DFT results

AuCuAl2Se4 in I-4 | r2SCAN+D3(BJ) | mean electron effective mass 0.13 electron masses
trigonal Se5 Te1 Ti3 in P3m1, no. 156, at the lattice parameters of Zr₃Se₅Te | rVV10 (remark: without LO-TO splitting) | highest zone-center phonon frequency 252 cm⁻¹
L12 PtCu₃, uniaxially strained by +3% along [110] | BLYP | lowest optical phonon at the zone centre (negative if imaginary) 102.2 cm⁻¹
tetragonal Ba3 Ni4 Si4 Sr1 in I4mm, no. 107 | r²SCAN | density of states within about 0.4 eV of the Fermi level 0.677 states/eV per atom | highest zone-centre vibration of the computed cell 357.4 cm⁻¹ | energy of mixing from BaNiSi and SrNiSi in the P4/nmm structure 0.749 meV/atom